Task: estimate the r2SCAN on HSE06 geometries result for the point defect Y_{Zr} in HfZrO₄ in Pc (polar orthorhombic phase, Hf and Zr in alternate (001) planes, charge 0, spin 1/2, about C1 symmetry, nucleus: Y with 7 O at 2.15 to 2.38 Å, part of the defect, 2.38 Å from the atom with the most spin) (remark: a lower, rearranged state exists).
Answer: spin-up minus spin-down electron count in the atom's Voronoi cell -0.002 electrons

Q: What does r2SCAN on HSE06 geometries give for O_{As}–Si_{Ga} in zinc-blende GaAs (charge +1, spin 1/2, about C1 symmetry, nucleus: Ga with 3 As at 2.40 to 2.42 Å, 4.14 Å from the atom with the most spin) (remark: this charge is never the stable one)?
A: The spin-up minus spin-down electron count in the atom's Voronoi cell is 0.077 electrons.

Task: estimate the r2SCAN on HSE06 geometries result for Zn_{Si}–Niᵢ in diamond cubic Si (charge -1, spin 1/2, about Cs symmetry, nucleus: Si with 4 Si at 2.36 Å, 8.01 Å from the atom with the most spin, mean of 2 alike).
Answer: spin-up minus spin-down electron count in the atom's Voronoi cell 0.013 electrons

Task: estimate the PBEsol on HSE06 geometries result for Ge_{Si}–Mg_{Si} in beta-Si₃N₄ in P6₃/m (charge -1, spin 1/2, about Cs symmetry, nucleus: Si with 4 N at 1.65 to 1.77 Å, 3.48 Å from the atom with the most spin, mean of 2 alike).
Answer: spin-up minus spin-down electron count in the atom's Voronoi cell 0.002 electrons

Task: estimate the PBEsol on HSE06 geometries result for the point defect Co_{Ga} in wurtzite GaN in P6₃mc (charge +1, spin 5/2, about C3v symmetry, nucleus: Co with 4 N at 1.90 to 1.91 Å, part of the defect and with the most spin).
Answer: spin-up minus spin-down electron count in the atom's Voronoi cell 2.890 electrons

Q: What does DD-PBE0 on HSE06 geometries give for Sc_{Hf}–Ta_{Hf} in ferroelectric orthorhombic HfO₂ (charge +1, spin 1/2, about C1 symmetry, nucleus: Hf with 7 O at 2.03 to 2.26 Å, 2.24 Å from the atom with the most spin) (remark: the electron may be partly the host's own)?
A: The spin-up minus spin-down electron count in the atom's Voronoi cell is -0.009 electrons.

Q: What does r2SCAN on HSE06 geometries give for Sn on P's site in zinc-blende GaP in F-43m (charge +1, spin 1, about C3v symmetry, nucleus: P with 4 Ga at 2.35 to 2.36 Å, 7.72 Å from the atom with the most spin, mean of 6 alike) (remark: the ground state is unsure)?
A: The spin-up minus spin-down electron count in the atom's Voronoi cell is 0.024 electrons.

Q: What does DD-PBE0 on HSE06 geometries give for the point defect Cr_{Zr} in monoclinic ZrO₂ (charge -1, spin 3/2, about C1 symmetry, nucleus: Cr with 6 O at 1.93 to 2.23 Å, part of the defect and with the most spin)?
A: The spin-up minus spin-down electron count in the atom's Voronoi cell is 2.879 electrons.